We ran r2SCAN+rVV10 on Al3 Co6 Cr2 V1 (No. 71) and found that its mean density of states in a window of roughly ±0.4 eV centred on E_F is 0.534 states/eV per atom, its electron spin polarization in an energy window around E_F is 83.47 %, its largest local magnetic moment (spin contribution) is 1.947 μ_B and its excess enthalpy over a mechanical mixture of Fm-3m CrCo2Al and Fm-3m VCo2Al is -16.09 meV/atom.